First-principles data

When a Cu-for-Hf substitution (Cu_Hf) in monoclinic hafnium(IV) oxide (total magnetic moment 1 μB for q = 0 and 2 μB for q = -1, metastable configuration at q = 0) is calculated with DD-r2SCAN (remark: the same atoms are lower as another defect; may be a broken-symmetry spin state; the spin is unsure; the host also self-traps holes; from an extrapolated curve; such barriers missed their lab check, and real ones can be far lower), the classical hole-capture energy barrier from the crossing of the configuration-coordinate curves, initial charge -1 is 0.00 eV and the ΔE_b for h⁺ capture (Marcus), initial charge state -1 is 0.00 eV.
We ran HISS on a Ge-for-N substitution (Ge_N) in β-trisilicon tetranitride (at the N site with 3 Si neighbors (average distance 1.74 Å), spin moment 0 μB in the +3 charge state and 1 μB in the +2 charge state, with the +2 charge state in a metastable structure) (remark: it has rearranged away from the named sites; one charge is never the lowest (negative U); such barriers missed their lab check, and real ones can be far lower) and found that its classical hole-capture energy barrier from the crossing of the configuration-coordinate curves, initial charge +2 is 0.02 eV and its ΔE_b for h⁺ capture (Marcus), initial charge state +2 is 0.00 eV.